LDA predicts that MgCdSe2 in P3m1 has a formation energy from the elements of -0.88 eV per atom.